DFT results

Cs2Rb3Sr2Ta2O8F3 [C2, no. 5] was studied in DFT-r2SCAN, where its formation energy from the elements equals -2.93 eV per atom. CaZnSi [P63/mmc] was studied in DFT-r2SCAN, where its formation energy from the elements equals -0.53 eV per atom. Al2Ti8N7 [R-3m, no. 166] was studied in DFT-r2SCAN, where its formation energy from the elements equals -1.67 eV per atom. Na4W11Si18 [I4/mmm, no. 139] was studied in r2SCAN+rVV10, where its formation energy from the elements equals -0.21 eV per atom.